Pt₂Ag (space group P3̄m1, No. 164) | r2SCAN meta-GGA | ΔE_f -0.02 eV per atom
Hf₄GaP (space group P4/mcc, No. 124) | r²SCAN+rVV10 | shear elastic modulus 102 GPa | modulus of elasticity 248 GPa
Mo₂₄Si₇P (space group Im3̄, No. 204), element: P | r²SCAN, harmonic | one-dimensional root-mean-square displacement of phosphorus at 298 K from r2SCAN 0.07 angstrom
rock-salt MgSe (space group Fm-3m), Cu on Mg's site | the study of a defect (r²SCAN, against HSE06's band edges, with one trapped carrier's self-interaction removed) | energy of formation of the defect with the Fermi energy at the gap centre, in the growth limit that favours it 0.55 eV
CaPd₂Si₂ (space group I4/mmm, No. 139) | r²SCANh | net spin moment 0.00 μB per atom
InSbO4 (space group P2/c) | r2SCAN meta-GGA | net spin moment 0.00 μB per atom
Zr₅Co₄Ni (space group Cmcm, No. 63) | r2SCAN meta-GGA | √⟨v_F²⟩ 1.89 10⁵ m/s | ω_p,a 2.03 eV | plasma frequency for light polarized along b 1.84 eV | plasma frequency for light polarized along c 2.37 eV
Bi₂₄TcAs₇S₄₈ (space group P1, No. 1) | r²SCAN+rVV10 | ΔE_f -0.35 eV per atom
EuC₂ (europium dicarbide) (space group I4/mmm, No. 139) | r2SCAN meta-GGA | shear elastic modulus 30 GPa | modulus of elasticity 77 GPa
CaAl₄S₇ (space group Pmn2₁, No. 31) | r2SCAN meta-GGA | bulk modulus K 22 GPa
Cu3Au-type TiPt₃, neutral missing Pt atom (V_{Pt}) | r²SCAN with the RPA's correction | platinum vacancy energy E_vac with the random-phase approximation (RPA) correction 2.20 eV
Ba₈Bi₁₅PO₄₈ (space group P312, No. 149) | r2SCAN meta-GGA | average volume per atom 17.1 Å3/atom